{"formula": "La4Se7S", "sg": "P1", "xc": "r²SCAN+D4", "net magnetization [μB per atom]": 0.00}
{"formula": "Sn2OF5", "sg": "C2/m", "xc": "r²SCAN+rVV10", "net magnetization [μB per atom]": 0.00}